Compound, Case, Theory, Remark, Imaginary vibrational frequency of F in the fixed host (lowest of three modes) [cm⁻¹], Frequency of the second-lowest of the three fluorine vibrational modes with the host held fixed [cm^-1], Vibration frequency of the stiffest of the three fluorine modes in a static host [cm^-1]
excess fluorine atom in a-Mo2C, "in one cell, at the highest saddle of the easiest endless path, with nearby atoms Mo 2.09, Mo 2.16, Mo 2.20, Mo 2.44, Mo 2.55 Å away", DFT (r2SCAN), a learned potential made the glass, 136, 356, 518
excess fluorine atom in a-Ta4N5, "in one cell, at the highest saddle of the easiest endless path, with nearby atoms Ta 2.01, Ta 2.09, N 2.18, Ta 2.31 Å away", DFT (r2SCAN), a learned potential made the glass, 164, 448, 603